DFT (PBEsol) run on InAlS2(100) slab (space group C2), 15.0 Å film finished: CBM depth below vacuum = 3.47 eV
DFT (r2SCAN) run on Zr3SeS (space group Cmcm) finished: mean bond length at the S site for 5-fold coordination = 2.657 Å
DFT (PBEsol) run on Cu2Ga2SeTe3 (space group C2), neutral Se vacancy defect, 32-atom cell, from the pure elements finished: energy of formation = 2.64 eV
PET-OMat-S (machine-learned potential) run on Ti2SiGe3 (space group Pm) finished: Debye temperature derived from elastic moduli = 429.4 K
r2SCAN0 run on caesium hexachloroniobate(V) (space group R-3m) finished: calculated largest energy gap near the Fermi level = 4.136 eV, calculated E_gap (HOMO-LUMO) = 4.136 eV
CHGNet 0.3.0 (machine-learned potential) run on CoV(10-10) slab (space group P6_3/mmc), 8.1 Å film finished: surface energy = 1.90 J/m^2
r2SCAN+rVV10 run on WMo2Se2Te4 (space group P3m1), S substituting for Te (site 2 of 4), 1 in 28 finished: substitution energy = -1.20 eV
DFT (PBEsol) run on zinc-blende MgSe (space group F-43m), Cr substituting for Mg, 1 in 27 finished: net spin magnetisation per cell = 4 μ_B, largest local spin magnetic moment μ_spin = 3.470 μ_B
DFT (r2SCAN) run on Hf2Zr2C2SO (space group P2/m) finished: formation energy from the elements = -1.73 eV atom⁻¹
DFT (r2SCAN) run on BaAu3Bi3 (space group P6_3/m), neutral antisite Ba on the Bi sublattice, 28-atom cell, from the pure elements finished: energy of formation = -1.97 eV
r2SCAN+D3(BJ)-ATM run on KTiPSe5 (space group P-1) finished: calculated largest energy gap near the Fermi level = 1.177 eV, calculated E_gap (HOMO-LUMO) = 1.177 eV
EAM (force field) run on PtAuAg2(11-20) slab (space group P-6m2), 8.4 Å film finished: surface energy = 1.41 J/m^2
MACE-MPA-0 (machine-learned potential) run on Fe2PtCo4Ni2 (space group C2/m) finished: Hill-averaged shear modulus GH = 88.51 GPa, Young's modulus E in the Hill approximation = 230.9 GPa, ω_max(Γ) of the simulation cell = 241.9 1/cm, energy relative to the composition-weighted average of Fe2PtNi6 and Fe2PtCo6 in their C2/m forms = 6.969 meV/atom, VRH Poisson's ratio = 0.304, longitudinal sound speed in the polycrystalline material = 5.527 km s⁻¹
DFT (PBEsol) run on K2SBrCl5 (space group I4mm) finished: hole effective mass (harmonic mean over directions) = 1.660 mₑ, ω_max(Γ) of the simulation cell = 351.3 1/cm, energy relative to the composition-weighted average of K2SCl6 and K2SBr6 in their Fm-3m forms = 3.813 meV/atom
hybrid DFT (HSE06) run on Ta3TiCu6Ga2 (space group Cm) finished: average volume per atom = 14.6 Å³ per atom
BEEF-vdW run on MgCu5(10-10) slab (space group R32), 3.9 Å film finished: average DOS within approximately ±0.2 eV of the Fermi level = 0.370 states/eV per atom
DFT (r2SCAN) run on La6PS5 (space group C2/m) finished: smallest interatomic separation = 2.932 Å
LAK run on TiCo2Pt (space group P4/mmm) (remark: doubtful: a missing or small moment may come from starting with too little spin, or none) finished: average DOS within approximately ±0.4 eV of the Fermi level = 0.670 states/eV per atom
rVV10 run on Sc2I3 (space group C2/m), neutral I vacancy (site 1 of 3), 30-atom cell, Sc-rich finished: energy of formation = 1.10 eV
WC run on In3Ga5N8 (space group Cm), neutral Ga vacancy defect (site 3 of 3), 32-atom cell, from the pure elements (remark: doubtful: it includes the strain energy of another functional's geometry) finished: energy of formation = 7.41 eV
hybrid DFT (HSE06) run on InAl3P3As (space group Cm) finished: smallest interatomic separation = 2.351 Å
DFT (PBEsol) run on TaW3Mo3N7 (space group Cm) finished: average DOS within approximately ±0.4 eV of the Fermi level = 0.475 states/eV per atom
DFT (r2SCAN) run on InGa7P2As6 (space group Cm), Sb replacing As (site 3 of 6), 1 in 12 finished: substitution energy = 0.63 eV
rVV10 run on TiSnSe2Te2 (space group P2/m) finished: bulk modulus = 35 GPa
PBEsol+D3(BJ) run on Ga3AlP4 (space group P-1), neutral Ga vacancy (site 3 of 3), 32-atom cell (remark: doubtful: the moment doesn't fit the electron count, so bands are partly filled on this k-mesh) finished: calculated E_gap (HOMO-LUMO) = 0.000 eV
DFT (PBEsol) run on Eu5Pd2 (space group C2/c), (001) surface, 3.8 Å film finished: avg. NN distance rNN = 2.903 Å, film thickness measured between the outermost atomic centers = 3.582 Å, smallest interatomic separation = 2.847 Å
DFT (r2SCAN) run on Hf5Zr2N2 (space group C2/m) finished: average volume per atom = 18.2 Å³ per atom
DFT (r2SCAN) run on CrCo7Rh (space group Imm2) (remark: doubtful) finished: density ρ = 9.121 g cm⁻³, avg. NN distance rNN = 2.484 Å, a = 3.557 Å, length of lattice vector b = 7.639 Å, cell parameter along the c axis = 7.602 Å, mean bond length at the Rh site for 12-fold coordination = 2.554 Å
hybrid DFT (HSE06) run on Ga2Al2S2Te3Se (space group P1) finished: calculated E_gap = 2.81 eV
MACE-MPA-0 (machine-learned potential) run on Nb4AlSiC2 (space group P-6m2) finished: average volume per atom = 14.4 Å³ per atom
DFT (PBEsol) run on Ba2Sr3Ca (space group Amm2) finished: average volume per atom = 52.0 Å³ per atom
hybrid DFT (HSE06) run on Sc3Sb2S (space group P-3m1), neutral antisite Sb on the Sc sublattice (next to 6 Sb), 24-atom cell, from the pure elements (remark: doubtful: it includes the strain energy of another functional's geometry) finished: energy of formation = 3.57 eV